Computed values

When Ba3N (Cmme) is calculated with r²SCAN+D3(BJ), the D(E) averaged from about 0.2 eV below to about 0.2 eV above E$_{F}$ is 1.043 states/eV per atom.